Task: estimate the HSE06+D3 result for AlSF [Amm2, #38].
Answer: mass density 2.159 g/cm3, mean NN distance 1.824 Å, a-axis length 3.536 Å, lattice constant c 5.772 Å and average first-shell bond length around the Al site 1.655 Å

Task: estimate the PBEsol result for AlCo₂Ta [Fm-3m, #225] (-2% (110) biaxial strain).
Answer: mass density 10.88 g/cm3, mean NN distance 2.496 Å, shortest Co–neighbor distance in the first coordination shell 2.493 Å, maximum first-shell Co–neighbour separation r_max 2.563 Å and ε⊥ (normal to the (110) plane) 1.506 %